Calculated properties

Q: What does r²SCAN give for rhombohedral actinium neptunium oxide Ac₆NpO₁₂ (space group R-3)?
A: The heat of formation is -3.62 eV per atom.

Task: estimate the r2SCAN+rVV10 result for triclinic C₈H₁₁N₅O₄ (space group P-1).
Answer: heat of formation -0.42 eV per atom

Q: What does r²SCAN give for BaCe2AgS5 (space group I4/mcm)?
A: The heat of formation is -1.94 eV per atom.

Task: estimate the r2SCAN+rVV10 result for monoclinic rubidium palladium chloride RbPd₂Cl₈ (space group C2/m).
Answer: heat of formation -0.92 eV per atom

Task: estimate the r2SCAN+rVV10 result for orthorhombic strontium lanthanum silver selenide SrLaAgSe₃ (space group Pnma).
Answer: heat of formation -1.80 eV per atom

Task: estimate the r²SCAN result for tetragonal lanthanum palladium tin phosphide LaPd₂SnP (space group P4/nmm).
Answer: heat of formation -1.01 eV per atom

Task: estimate the r2SCAN+rVV10 result for tetragonal cesium silver calcium bromide Cs₂AgCaBr₆ (space group P4/mmm).
Answer: heat of formation -1.64 eV per atom

Q: What does r²SCAN give for hexagonal intermetallic W₂Co₃Rh₃ (space group P-6m2)?
A: The heat of formation is -0.06 eV per atom.

Q: What does r²SCAN give for monoclinic potassium scandium neptunium oxide K₂Sc₂NpO₆ (space group C2/m)?
A: The heat of formation is -3.15 eV per atom.

Task: estimate the r²SCAN result for tetragonal intermetallic Pd₂PtBi (space group P4/mmm).
Answer: heat of formation -0.14 eV per atom

Q: What does r²SCAN give for cubic barium cerium oxide Ba₆CeO₈ (space group Fm-3m)?
A: The heat of formation is -2.97 eV per atom.

Task: estimate the r²SCAN result for Nb5Rh6Ga (space group Immm).
Answer: heat of formation -0.54 eV per atom